Task: estimate the LDA on r2SCAN+rVV10 geometries result for a 6-cation-layer (100) free-standing slab of ZnO in the body-centred tetragonal (P42/mnm) phase (5.5 × 5.5 × 3.3 Å cell setting, 2×1 lateral supercell, uptake of 4 H<sub>2</sub>O per 36 Å² of each surface) (remark: not checked against measurements).
Answer: relative energy (bulk P63mc wurtzite plus free H<sub>2</sub>O at 0 K set to zero) -211.3 meV per cation and energy of the parent crystal relative to bulk wurtzite (P63mc) 73.0 meV per cation